Computed values

When the point defect Sb<sub>Si</sub> in petedunnite (CaZnSi<sub>2</sub>O<sub>6</sub>) in C2/c (1 out of 8) is calculated with r2SCAN, the net spin moment of the cell is 1 μB and the largest spin moment on one atom is 0.199 μB. We ran LMBJ on the point defect In<sub>Cd</sub> in Ba1 Cd1 O1 Se1 in P6<sub>3</sub>mc (1 out of 8) (remark: doubtful: the moment doesn't fit the electron count, so bands are partly filled on this k-mesh) and found that its net spin moment of the cell is 0.777 μB and its largest spin moment on one atom is 0.198 μB. We ran optB86b-vdW on the point defect v<sub>K</sub><sup>0</sup> in potassium lanthanum tantalum oxide (KLa<sub>2</sub>TaO<sub>6</sub>) in C2/m (40-atom simulation cell) and found that its net spin moment of the cell is 0.997 μB and its largest spin moment on one atom is 0.096 μB. When the point defect Al<sub>Nb</sub><sup>0</sup> (5-fold site) in scandium aluminum niobium oxide (ScAlNb<sub>2</sub>O<sub>8</sub>) in Cm (36-atom simulation cell) is calculated with r2SCAN, the net spin moment of the cell is 2 μB and the largest spin moment on one atom is 0.757 μB. We ran LDA on the point defect Cd<sub>Ga</sub> in hexagonal GaS (1 out of 16) (remark: doubtful) and found that its net spin moment of the cell is 0.284 μB and its largest spin moment on one atom is 0.057 μB. We ran SOGGA on a neutral O vacancy (site 4 of 4) in MgMnVP2O8F2 in P-1 (30-atom cell) and found that its net spin moment of the cell is 12 μB and its largest spin moment on one atom is 4.118 μB. We ran r²SCAN+D3(BJ) on the point defect Sb<sub>Zr</sub> in zirconium sulfide (ZrS<sub>2</sub>) in P6<sub>3</sub>mc (1 out of 8) (remark: doubtful: the moment doesn't fit the electron count, so bands are partly filled on this k-mesh) and found that its net spin moment of the cell is 0.556 μB and its largest spin moment on one atom is 0.088 μB. When the point defect La<sub>Li</sub><sup>0</sup> (site 2 of 3) in At6 La1 Li3 in C2 (30-atom simulation cell) is calculated with r²SCAN+D4, the net spin moment of the cell is 2 μB and the largest spin moment on one atom is 0.555 μB. When the point defect v<sub>Ti</sub><sup>0</sup> (site 1 of 2) in chromium titanium niobium nitride (Cr<sub>2</sub>Ti<sub>2</sub>NbN<sub>5</sub>) in I4mm (50-atom simulation cell) is calculated with HSE06 (remark: not the ground state; doubtful), the net spin moment of the cell is 27.91 μB. When the point defect Hf<sub>Sc</sub> (site 3 of 3) in scandium selenide (Sc<sub>2</sub>Se<sub>3</sub>) in R-3 (1 out of 16) is calculated with HISS (remark: doubtful), the net spin moment of the cell is 1 μB. We ran DD-PBE0 on the point defect At<sub>i</sub><sup>0</sup> in Al1 At1 Se1 in C2/m (36-atom simulation cell) and found that its net spin moment of the cell is 1 μB and its largest spin moment on one atom is 0.365 μB. When the point defect Li<sub>i</sub><sup>0</sup> in I6 Mn1 Sb1 Tl1 in P312 (27-atom simulation cell) is calculated with r2SCAN, the net spin moment of the cell is 14 μB and the largest spin moment on one atom is 4.623 μB.